Simulation summary

According to DFT-PBEsol, Mg5PdCu4 (P4/mmm) has a cell volume per atom of 15.2 Å3/atom. According to DFT-r2SCAN, Ti6Ag3Au5 intermetallic (Amm2) (remark: doubtful) has a cell volume per atom of 16.9 Å3/atom. At the DFT-r2SCAN level, BaScCuTe2Se (Cmc21) shows a cell volume per atom of 28.2 Å3/atom. At the MS-B86bl level, the hafnium titanium ruthenium carbide HfTiRu6C (F-43m) shows a cell volume per atom of 13.6 Å3/atom.